Calculated properties

[HSE] Ag8Ni [I4/mmm], biaxially strained by -1.5% in the (001) plane: computed bandgap = 0.00 eV
[M05-2X] RbNbI5Cl [P1]: computed bandgap = 3.71 eV
[GGA-PBEsol] BaCa2Ag2Ga2 [R-3m], constrained to the BaCa2Zn2Ga2 lattice: computed bandgap = 0.00 eV
[GW (G0W0 from LDA)] K3SeF [Pm-3m]: computed bandgap = 3.81 eV
[MS-B86bl] NbPt6Zn [P4/mmm]: computed bandgap = 0.00 eV
[GGA-PBEsol] Cu3Sn [P63/mmc], biaxially strained by +1.2% in the (11-20) plane: computed bandgap = 0.00 eV; vs experiment: unstrained Cu3Sn (phase not stated): band gap = 0 eV (a metal, no gap)
[r²SCAN] Sn3Zn3Se5Te [P4mm]: computed bandgap = 0.00 eV
[LDA] TiWO5 [C2/c]: computed bandgap = 1.96 eV